Calculated properties

DFT-PBEsol predicts that a neutral Ga vacancy (Vac_{Ga}) in V₃GaC₂ [P6₃/mmc] (48-atom supercell) has a density of states within about 0.4 eV of the Fermi level of 0.555 states/eV per atom. DFT-r2SCAN predicts that a neutral Te-on-Sb antisite in La6Sb2AsTe3 [P-1] (36-atom cell) has a density of states within about 0.4 eV of the Fermi level of 0.471 states/eV per atom. DFT (LDA) gives NbV3Au2 [Amm2] a density of states within about 0.4 eV of the Fermi level of 0.860 states/eV per atom. r2SCAN+D3(BJ)-ATM gives a substitutional In impurity at the Ga site (In_{Ga}) in W₂Rh₉Ga [P4/mmm] (substitution level 1/4) a density of states within about 0.4 eV of the Fermi level of 0.640 states/eV per atom.